Simulation summary

| crystal | symmetry | theory | result |
|---|---|---|---|
| orthorhombic intermetallic MgRhPt3 | No. 63 | r2SCAN meta-GGA | bulk resistivity times mean free path along the axis where the product is largest 24.7 ×10⁻¹⁶ Ω m² |
| tetragonal intermetallic Sc2CoIr | No. 123 | r2SCAN meta-GGA | bulk resistivity times mean free path along the axis where the product is largest 24.5 ×10⁻¹⁶ Ω m²; degree of spin polarization of the current 12 % |
| tetragonal intermetallic LaAuZn2In | No. 119 | r2SCAN meta-GGA | bulk resistivity times mean free path along the axis where the product is largest 13.8 ×10⁻¹⁶ Ω m² |
| ZrPt2Al4 | Pnma | r2SCAN meta-GGA | bulk resistivity times mean free path along the axis where the product is largest 60.8 ×10⁻¹⁶ Ω m² |
| hexagonal Ni12Pd2Ge7 (nickel palladium germanide) | No. 174 | r2SCAN meta-GGA | bulk resistivity times mean free path along the axis where the product is largest 21.0 ×10⁻¹⁶ Ω m² |
| monoclinic intermetallic Hf3Au2Ga4 | No. 12 | r2SCAN meta-GGA | bulk resistivity times mean free path along the axis where the product is largest 26.0 ×10⁻¹⁶ Ω m² |
| orthorhombic intermetallic TaNb12Al3 | No. 47 | r2SCAN meta-GGA | bulk resistivity times mean free path along the axis where the product is largest 15.2 ×10⁻¹⁶ Ω m² |
| orthorhombic intermetallic FeRh5Ir6 | No. 71 | r2SCAN meta-GGA | bulk resistivity times mean free path along the axis where the product is largest 11.8 ×10⁻¹⁶ Ω m² |
| orthorhombic Ta3SiC | No. 63 | r2SCAN meta-GGA | bulk resistivity times mean free path along the axis where the product is largest 19.2 ×10⁻¹⁶ Ω m² |
| tetragonal intermetallic Y5Cu2In | No. 140 | r2SCAN meta-GGA | bulk resistivity times mean free path along the axis where the product is largest 23.8 ×10⁻¹⁶ Ω m²; degree of spin polarization of the current -7 % |
| tetragonal intermetallic Sc4WRu5 | No. 123 | r2SCAN meta-GGA | bulk resistivity times mean free path along the axis where the product is largest 30.3 ×10⁻¹⁶ Ω m² |
| monoclinic MgIrO4 (magnesium iridium oxide) | No. 14 | r2SCAN meta-GGA | bulk resistivity times mean free path along the axis where the product is largest 863 ×10⁻¹⁶ Ω m² |